At the DFT (r2SCAN) level, Fe2BaPAs (space group I4mm, tetragonal) (-0.75% uniaxial strain along [100]) shows a density of states within about 0.2 eV of the Fermi energy of 0.557 states/eV per atom, a strain energy Es of 0.469 meV per atom and a σ (uniaxial, tension positive) of -1.101 GPa.

According to OFR2, V4SnN2O (space group P-6m2) has an average volume per atom of 11.0 Å3/atom.

According to HSE12, GaW2C (space group P63/mmc, hexagonal) (at 4.5 GPa) (remark: without LO-TO splitting) has a top zone-centre optical mode of 684 cm⁻¹.

According to DFT (PBEsol), NaMgBN2 (space group I-4m2) (remark: without LO-TO splitting) has a top zone-centre optical mode of 1683 cm⁻¹.

At the DFT (r2SCAN) level, SnAlTi2 (space group I-4m2, tetragonal) (remark: without LO-TO splitting) shows a top zone-centre optical mode of 318 cm⁻¹.

According to DFT (PBEsol), AuMoZr2 (space group P4/mmm, tetragonal) (+0.75% shear strain between [100] and [001]) (remark: doubtful: differences from other cells or methods may come from unequal k-meshes, smearings or other settings) has a lowest optical-branch frequency at the BZ center (negative for an imaginary mode) of 104.7 cm⁻¹.

At the DFT (r2SCAN) level, Mg4IrCu3 (space group P4/mmm) shows a density of states within about 0.2 eV of the Fermi energy of 0.380 states/eV per atom.

According to DFT (PBEsol), Ti2Hf2O (space group P4/mmm, tetragonal) (+2% uniaxial strain along [110], other dimensions held) has a lowest optical-branch frequency at the BZ center (negative for an imaginary mode) of 126.5 cm⁻¹.

According to hybrid DFT (HSE06), Sr3Al2As4 (space group C2/c) (+0.75% biaxial strain in the (100) plane) has a calculated Eg (direct) of 1.842 eV.

At the DFT (r2SCAN) level, ordered Zr0.5Ti0.5Te2 (space group P2/m, monoclinic) (at 1.5 GPa) shows a calculated Eg of 0.00 eV.

At the hybrid DFT (HSE06) level, ordered Sn0.4Ge0.2Si0.4 (space group R-3m, rhombohedral) shows a ΔEf of 0.17 eV per atom.

At the DFT (r2SCAN) level, Mo5Ti2Ta (space group I4/mmm, tetragonal) shows a density of 9.894 g/cm3, an average nearest-neighbor distance ⟨dNN⟩ of 2.742 Å, an a-axis lattice constant of 6.338 Å, a c lattice constant of 6.320 Å and a mean bond length between the Ti site and its 8 nearest neighbours of 2.742 Å.

At the BEEF-vdW level, AlB2-type vanadium diboride (space group P6/mmm, hexagonal) shows a density of states within about 0.4 eV of the Fermi energy of 0.412 states/eV per atom, an intraband plasma frequency ωp (isotropic average) of 5.936 eV, a basal-plane Drude plasma energy ħω_p of 5.625 eV, a c-axis Drude plasma frequency of 6.514 eV, a bulk resistivity × MFP, directional mean of 7.244 10⁻¹⁶ Ω m² and a (ρλ)_ab of 7.861 10⁻¹⁶ Ω m².

According to DFT (PBEsol), VTiZr2As2 (space group Immm, orthorhombic) has an average volume per atom of 16.7 Å3/atom.

According to DFT (PBEsol), Mg3BaTe4 (space group P63/mmc, hexagonal) has a ΔEf of -1.02 eV per atom.

At the BEEF-vdW level, CuPtMo6 (space group Pm-3, cubic) shows an average volume per atom of 15.4 Å3/atom.